Task: estimate the evGW0@r2SCAN result for KSeO2F [P21/m] (+0.8% uniaxial strain along [100]).
Answer: calculated minimum direct band gap 7.583 eV

Q: What does LDA give for orthorhombic SiTe₂ (silicon ditelluride) [Ibam, orthorhombic] (+1.5% (001) biaxial strain) (remark: without LO-TO splitting)?
A: The top zone-centre optical mode is 400 1/cm.

Task: estimate the LDA result for tetragonal MgAg₂GeTe₄ [I4̄, tetragonal] (remark: without LO-TO splitting).
Answer: top zone-centre optical mode 263 1/cm

Q: What does rVV10 give for rhombohedral ordered InSe₀.₇₅S₀.₂₅ [R3m, rhombohedral] (ε = +1% along [112̄0], all other strain components zero)?
A: The lowest Γ-point phonon frequency excluding acoustic modes (imaginary reported as negative) is 19.23 1/cm.

Task: estimate the PBEsol on HSE06 bands+SOC result for NaSnP [P3m1].
Answer: mean mobility of electrons over crystal directions at room temperature 201.5 cm² V⁻¹ s⁻¹, 300 K electron mobility parallel to the basal plane 229.8 cm² V⁻¹ s⁻¹, 300 K electron mobility along the crystallographic c-axis 144.9 cm² V⁻¹ s⁻¹, isotropically averaged hole mobility (T = 300 K) 26.82 cm² V⁻¹ s⁻¹, basal-plane hole mobility at room temperature 5.217 cm² V⁻¹ s⁻¹ and c-axis μp at room temperature 70.03 cm² V⁻¹ s⁻¹

Task: estimate the PET-OMat-S (machine-learned potential) result for Ba2InSi3 [Cm].
Answer: mean atomic volume 28.9 Å^3/atom

Q: What does HSE06 give for orthorhombic ordered W₀.₅Mo₀.₅Co [Cmmm, orthorhombic] (remark: doubtful)?
A: The Fermi velocity averaged over the Fermi surface is 6.304 10⁵ m/s.

Task: estimate the HSE06 result for ZrTaSi [I4/mmm].
Answer: N(E) within ~0.2 eV of EF 0.349 states/eV per atom

Task: estimate the PET-OMAD-S (machine-learned potential) result for triclinic InAgTeSe [P1, triclinic].
Answer: enthalpy of formation -0.24 eV/atom

Q: What does BEEF-vdW give for cubic Mo-Cu-Ag compound Mo₆CuAg [Pm3̄, cubic]?
A: The calculated Eg is 0.00 eV.

Q: What does r2SCAN-L give for Co2SnSi2 [P-3m1] (on the lattice of Co2AlSi2)?
A: The N(E) within ~0.2 eV of EF is 0.352 states/eV per atom.

Q: What does HSE06 give for PbCdS2 [C2/m]?
A: The calculated Eg is 1.50 eV.